Hf4GaGeC2 (space group P-6m2, No. 187), (11-20) surface, 6.5 Å thick film
functional: DFT-HSE06
computed electronic band gap: 0.00 eV

BaSrRu2Te2O12 (space group C2, No. 5)
functional: DFT-HSE06
computed electronic band gap: 2.00 eV

Rb4IrO4 (space group C2/m, No. 12)
functional: DFT-HSE06
remark: doubtful: two programs disagree under PBEsol
computed electronic band gap: 2.25 eV

chalcopyrite ZnSnN2 (space group I-42d), (110) surface, 10.0 Å film
functional: HSE12
computed electronic band gap: 1.75 eV

Fe3Sn (space group P63/mmc, No. 194), (10-10) surface, 4.6 Å thick film
functional: DFT-HSE06
computed electronic band gap: 0.00 eV

AgHg2AlSe4 (space group I-42m, No. 121), (100) surface, 12.0 Å thick film
functional: PBEsol+D3
computed electronic band gap: 0.87 eV

RbBrF6 (space group R-3m), (11-20) surface, 11.7 Å film
functional: DFT-PBEsol
computed electronic band gap: 3.74 eV

LaLuAl2O6 (space group P4/mmm, No. 123)
functional: HISS
computed electronic band gap: 5.52 eV